H loss from adsorbed AlH(CH3)2 to give Al(CH3)2* and H* on the Al/Sc termination of Al3Sc(111) in the presence of preadsorbed Sc (10.3 atoms nm⁻²) (slab cell with a surface area of 1.16 nm²) was studied in optB88-vdW//rev-vdW-DF2 (remark: the same calculation in rev-vdW-DF2 missed its lab check on clean surfaces' barriers; the program warned about an electronic state; it may split as it lands), where its activation barrier from the adsorbed reactant equals 0.15 eV.
Within RPBE//r2SCAN+rVV10, the ligand transfer F* + AlCl(CH3)2 → Cl* + AlF(CH3)2, which hands Cl to a top Sc atom (originally bonded to 5 F; already with 1 Cl in place of as many F) on 5-fold site on the ScF3(100) surface (1.62 nm² slab cell) (remark: not checked against measurements; other bonds change too) is found to have a reaction energy (from the most strongly bound state found to the separated products) of 1.52 eV.
Within r2SCAN, an O atom (bonded to 1 In, 1 Ga and 2 Zn; 2.93 Å from the defect) at an O vacancy with one H 2.1 Å away (charge -1; as H on metal; the missing O was bonded to 2 Ga and 1 Zn; the metals nearest to the vacant site are Ga at 1.4 Å, Ga at 1.4 Å, Zn at 2.1 Å, In at 3.1 Å and Zn at 3.1 Å) in amorphous In-Ga-Zn oxide (In:Ga:Zn = 1:1:2) (remark: such values missed their lab check; a learned potential made the glass; metals trap two of the electrons, and in HSE06 such forms are almost never as stable as charge +1; the sign means little, as η is near 1) is found to have a quadrupole coupling C_Q of ¹⁷O of 2.05 MHz and a field-gradient asymmetry η of 0.91.
Within r2SCAN, a Ga atom (with a share of the trapped electrons; neighbours O at 1.91, 1.98 and 1.99 Å; nearest metal Zn at 2.44 Å; 1.62 Å from the defect) at an O vacancy holding one H (charge -1; as H on metal; the missing O was bonded to 1 Ga and 3 Zn; nearest metals Ga at 1.6 Å, Zn at 1.8 Å, Zn at 2.1 Å, Zn at 2.7 Å and Ga at 3.2 Å) in amorphous Ga-Zn oxide (Ga:Zn = 1:5) (remark: not checked against measurements; a learned potential made the glass; metals trap two of the electrons, and in HSE06 such forms are almost never as stable as charge +1; without the cell's charged background, about 0.2 eV higher per unit of positive charge; with the core hole its sign may differ) is found to have an initial-state Ga 1s binding-energy shift (relative to its element's mean in the defect-free film) of 0.01 eV and an initial-state Ga 1s binding-energy shift (relative to the same atom without the defect) of -0.20 eV.
The recoil ejection of OSiCl3 from the surface of α-quartz SiO2(0001) with 9.7 geminal silanols per nm², then modified (OH replaced by Cl: 9.7 per nm²) (kick along the outward normal to the group OSiCl3 as a whole, which has 1 O-Si bond to the surface and whose O lies 2.95 Å below the highest atom, 1.44 nm² cell at 0 K) was studied in r2SCAN, where its length of its O-Si bond to the surface (before the kick) equals 1.62 Å, its O-Si bond length within the group (before the kick) equals 1.60 Å, its mean Cl-Si bond length within the group (before the kick) equals 2.01 Å, its total Bader charge of the group (before the kick) equals -0.82 e, its Bader charge of the kicked O (before the kick) equals -1.62 e and its mean Bader charge of the Si bonded to it (before the kick) equals 3.24 e.
Cl interstitial in amorphous In-Ga-Zn-O (In:Ga:Zn = 5:1:3) (at a site where it relaxes in charge state -1 to a chloride ion with Cl–In bond lengths of 2.75, 2.77 and 2.81 Å, Fermi level at the CBM, relative to ½Cl2) was studied in HSE06 (relaxed in HSE06) (remark: a learned potential made the glass; not checked against measurements; one site in one model; includes a lasting rearrangement of the glass), where its formation energy (charge -1) equals -1.42 eV.
Within r2SCAN, a cobalt substitutional on scandium in ScAl intermetallic in Pm-3m, #221 (remark: not checked against measurements; may not be converged with the cell's size) is found to have a solution energy (against bulk Co and bulk Sc) of 0.98 eV.
A Zn atom (bonded to 4 O; to 5 O without the defect; 3.78 Å from the defect) at an O vacancy with one H 4.0 Å away (charge -1; as H on metal; the missing O was bonded to 2 Ga and 2 Zn; the metals nearest to the vacant site are Ga at 1.3 Å, Zn at 1.8 Å, Zn at 2.0 Å, Zn at 3.1 Å and Ga at 3.6 Å) in amorphous In-Ga-Zn-O (In:Ga:Zn = 1:3:6) was studied in r2SCAN (remark: not checked against measurements; a learned potential made the glass; metals trap two of the electrons, and in HSE06 such forms are almost never as stable as charge +1; includes a lasting rearrangement of the glass; without the cell's charged background, about 0.2 eV higher per unit of positive charge; with the core hole its sign may differ), where its initial-state Zn 1s binding-energy shift (relative to its element's mean in the defect-free film) equals -0.20 eV and its initial-state Zn 1s binding-energy shift (relative to the same atom without the defect) equals -0.10 eV.